Simulation summary

Within r2SCAN meta-GGA, neutral He in an interstitial position in low cristobalite (O2Si) (24-atom supercell) is found to have a maximum change in position of a host atom of 0.063 Å. Within r2SCAN meta-GGA, neutral Cu in an interstitial position in ZB InP (32-atom supercell) is found to have a maximum change in position of a host atom of 0.067 Å. The neutral S self-interstitial in HfS2 (P6_3mc) (24-atom supercell) was studied in PBE+D3(BJ), where its maximum change in position of a host atom equals 1.080 Å. Within DFT (PBEsol), neutral C in an interstitial position in Mn5Si3-type Si3Ta5 (32-atom supercell) is found to have a maximum change in position of a host atom of 0.064 Å. The neutral Te self-interstitial in Ge2Sc2Te5 (P-3m1) (36-atom supercell) was studied in rVV10, where its maximum change in position of a host atom equals 0.283 Å. Within DFT (PBE), the neutral S self-interstitial in SSe2TeZn4 (P3m1) (32-atom supercell) is found to have a maximum change in position of a host atom of 1.107 Å. Neutral H in an interstitial position in C5Mo2TaW2 (P3m1) (40-atom supercell) was studied in r2SCAN meta-GGA, where its maximum change in position of a host atom equals 0.041 Å. Within r2SCAN meta-GGA, neutral H in an interstitial position in CaN2 (I4/mmm) (24-atom supercell) is found to have a maximum change in position of a host atom of 0.158 Å. A neutral In-on-Te antisite in InTe (I4/mcm) (32-atom supercell) was studied in DFT (PBEsol), where its maximum change in position of a host atom equals 0.259 Å. Within PBE+D3(BJ), the neutral W self-interstitial in ordered WS1.75Se0.25 (Cm) (24-atom supercell) (remark: doubtful: the cells may differ in a second way, such as a distortion that only some of them made, so their differences needn't come from the stated change) is found to have a maximum change in position of a host atom of 0.969 Å. Within DFT (PBEsol), the neutral O self-interstitial in BaO6SbTa (P312) (27-atom supercell) is found to have a maximum change in position of a host atom of 0.521 Å. The neutral Co self-interstitial in Co (Fm-3m) (27-atom supercell) was studied in DFT (PBEsol), where its maximum change in position of a host atom equals 0.942 Å. A neutral H interstitial in GeSi7 (R3m) (under +1% of biaxial strain in the (0001) plane ({111} on the underlying cubic axes), 32-atom cell) was studied in DFT-LDA, where its maximum change in position of a host atom equals 0.506 Å. A neutral In interstitial in InN (F-43m) (32-atom cell) was studied in DFT (PBEsol), where its maximum change in position of a host atom equals 1.915 Å. Within DFT (PBE), neutral H in an interstitial position in CGeSi2 (P-4m2) (32-atom supercell) is found to have a maximum change in position of a host atom of 1.393 Å. Within DFT (PBEsol), neutral O in an interstitial position in MoNbP3Ta (P3m1) (biaxial ε_∥ = +1% on (0001), 24 atoms/cell) is found to have a maximum change in position of a host atom of 0.656 Å. Within r2SCAN meta-GGA, the neutral As self-interstitial in AlAsBiIn (Pm) (32-atom supercell) is found to have a maximum change in position of a host atom of 1.295 Å. The neutral Zn self-interstitial in N2SiZn (P3m1) (36-atom supercell) was studied in DFT (PBE), where its maximum change in position of a host atom equals 1.163 Å. Within r2SCAN meta-GGA, neutral O in an interstitial position in NiAs-type MgTe (48-atom supercell) is found to have a maximum change in position of a host atom of 0.850 Å. Within DFT (PBE), a neutral O interstitial in Ge5SiN8 (R-3m) (28-atom cell) is found to have a maximum change in position of a host atom of 0.632 Å. A neutral O interstitial in ZnAg3 (P63/mmc) (24-atom cell) was studied in r2SCAN meta-GGA, where its maximum change in position of a host atom equals 0.307 Å. Within DFT (PBE), a neutral Cu interstitial in scheelite-type BaWO4 (I41/a) (24-atom cell) is found to have a maximum change in position of a host atom of 0.608 Å. Within DFT (PBEsol), the neutral Ge self-interstitial in ordered Sn0.25Si0.25Ge0.5 (R3m) (28-atom supercell) is found to have a maximum change in position of a host atom of 1.567 Å. Neutral H in an interstitial position in NiSeTe (P3m1) (27-atom supercell) was studied in r2SCAN+D3(BJ), where its maximum change in position of a host atom equals 0.404 Å. The neutral Al self-interstitial in AlAuC2N4 (C2/m) (24-atom supercell) was studied in DFT (PBE), where its maximum change in position of a host atom equals 0.845 Å. A neutral P interstitial in B2PAs (P-4m2) (32-atom cell) was studied in r2SCAN meta-GGA, where its maximum change in position of a host atom equals 0.976 Å. A neutral vacancy on the O sublattice (next to 1 W) in ordered W0.5Mo0.5O3 (P4/nmm) (32-atom supercell) was studied in DFT (PBEsol), where its maximum change in position of a host atom equals 0.594 Å. The neutral C self-interstitial in CTa (P6_3mc) (36-atom supercell) was studied in DFT (PBEsol), where its maximum change in position of a host atom equals 1.550 Å. Within DFT (PBEsol), a neutral vacancy on the O sublattice (next to 1 Ge) in GeHf2O8Si (I-4) (24-atom supercell) is found to have a maximum change in position of a host atom of 0.347 Å. Neutral F in an interstitial position in K3NbO9Ta2 (P4/mmm) (30-atom supercell) was studied in DFT (PBEsol), where its maximum change in position of a host atom equals 1.207 Å. A neutral N vacancy (site 1 of 2) in orthorhombic MgSiN2 (Pna21) (32-atom cell) was studied in DFT (PBE), where its maximum change in position of a host atom equals 0.155 Å. The neutral Ga self-interstitial in Ga4Mn (Im-3m) (30-atom supercell) was studied in DFT (PBE), where its maximum change in position of a host atom equals 0.202 Å.